Simulation summary

Mn3InGaAs4 (P3m1)
functional: r²SCAN+rVV10
formation energy from the elements: -0.37 eV atom⁻¹

YSbSe4 (P21/m)
functional: r²SCAN+rVV10
atomic volume: 26.3 A^3/atom

Fe12V5O26(PO4) (C2)
functional: r²SCAN+U
density: 4.11 g/cm3

LaYb2N3 (P4mm)
functional: r²SCAN
density: 9.44 g/cm3
energy above the convex hull of competing phases: 70 meV per atom
atomisation energy per atom: 5.21 eV atom⁻¹
density of states at the Fermi level: 0.46 per eV per atom

Ni4Pd4Cu (I4/mmm)
functional: GGA-PBEsol
density: 10.73 g/cm3
energy above the convex hull of competing phases: 32 meV per atom
density of states at the Fermi level: 1.15 per eV per atom

Ca3SiO5 (C3S) (P63mc)
functional: diffusion Monte Carlo on cohesion (with LDA's fixed nodes)
atomisation energy per atom calculated with diffusion QMC: 6.02 eV atom⁻¹

Mn2VGa (Fm-3m)
functional: r²SCAN
density: 6.91 g/cm3
energy above the convex hull of competing phases: -42 meV per atom
atomisation energy per atom: 3.80 eV atom⁻¹
density of states at the Fermi level: 0.49 per eV per atom

Ti4Mn4N (R-3m)
functional: r²SCAN
formation energy from the elements: -0.54 eV atom⁻¹

Mn7OsIr2Ga2 (P-4m2)
functional: r²SCAN
formation energy from the elements: -0.36 eV atom⁻¹

Pd5As3 (Imm2)
functional: r²SCAN+rVV10
density: 9.56 g/cm3
energy above the convex hull of competing phases: 35 meV per atom
atomisation energy per atom: 4.27 eV atom⁻¹
density of states at the Fermi level: 0.30 per eV per atom

Be3PN (R3c)
functional: r²SCAN
atomic volume: 9.0 A^3/atom

CrNb3Se8 (P-3m1)
functional: r²SCAN+rVV10
energy gain ΔE of the spin-spiral (SS) state vs. the lowest collinear state: 0.0 meV per magnetic atom
spin-spiral twist rate q: 0 ° per nm
spin-spiral turn angle between the closest neighbors that turn, measured from collinear alignment: 0.00 deg
share of the cost of twisting the spins removed by exchange frustration: 100 %